DFT results

compound	space group	system	method	result
monoclinic GaNbO<sub>4</sub>	C2/m	-	r2SCAN meta-GGA	mean on site force constant (Ga) 267 N/m; mean on site force constant (Nb) 597 N/m; mean on site force constant (O) 247 N/m
Sr4Se3S	R-3m	at 300 K	r2SCAN+rVV10	lattice thermal conductivity within one 100 nm grain (a) 6.2 W/(m K); lattice thermal conductivity within one 100 nm grain (b) 6.2 W/(m K); lattice thermal conductivity within one 100 nm grain (c) 5.3 W/(m K)